Calculated properties

crystal  symmetry  system  method  remark  result
adsorbed CO on Si(111):Cl with every surface Si site bearing one Cl  -  non-dissociative adsorption, θ = 0.87 nm⁻²  RPBE-D3//r2SCAN+rVV10  not checked against measurements  electronic adsorption energy ΔE_ads, exothermic negative -0.10 eV
5-atom Mo cluster on a free-standing MoS2 monolayer with 1/16 of the top-layer S atoms removed  -  adsorbed without reacting with the surface  r2SCAN+rVV10  this method missed its lab check; the flat form isn't level  energy of the heaped or upright form less the flat-lying form -1.56 eV
aluminium nitride (AlN)  P63mc, #186  ordered alloy with In substituting for 1 of 8 Al atoms, B4 parent lattice, cell formula Al7InN8, cell symmetry P3m1, total charge 0, tensile axis [0001], uniaxial stress conditions  r2SCAN meta-GGA  -  E_strain at tensile strain ε = 1% 1.1 meV/atom; E_strain at tensile strain ε = 2.5% 7.1 meV/atom; E_strain at tensile strain ε = 5% 28.6 meV/atom; E_strain at tensile strain ε = 7.5% 63.8 meV/atom; E_strain at tensile strain ε = 10% 110.9 meV/atom; E_strain at tensile strain ε = 12.5% 167.2 meV/atom
AlHCl2(ads) on Rh(111)  -  -  rev-vdW-DF2  this method missed its lab check  adsorbate binding energy (negative = attractive) -2.86 eV; reaction energy of formation from solid aluminum, gaseous HCl and gaseous H2 -4.53 eV